{"formula": "Mn-Co-Ni compound MnCoNi2", "sg": "Pmmm, orthorhombic", "xc": "DFT-LDA", "remark": "doubtful: it includes the strain energy of another functional's geometry", "formation energy [eV/atom]": 0.04}
{"formula": "ordered W0.25Mo0.75", "sg": "P4/mmm, tetragonal", "case": "(001)-plane biaxial strain: +0.75%", "xc": "DFT (PBEsol)", "density of states within about 0.2 eV of the Fermi level [states/eV per atom]": 0.563, "mean Fermi velocity [10⁵ m/s]": 4.842, "energy relative to the unstrained cell [meV/atom]": 2.850, "mean in-plane stress, positive in tension [GPa]": 4.023}